First-principles data

harmonic transition-state theory on rev-vdW-DF2 predicts that the reaction CNH2* → CNH* + H* on Ru(10-11) (remark: this method missed its lab check on barriers) has a base-10 logarithm of the forward reaction rate constant in s⁻¹ at 200 °C of 3.0, a base-10 logarithm of the forward reaction rate constant in s⁻¹ at 300 °C of 4.9, a base-10 logarithm of the forward reaction rate constant in s⁻¹ at 400 °C of 6.2 and a log10 of the reverse rate constant in s⁻¹ at 300 °C, per site at unit coverages of 1.9.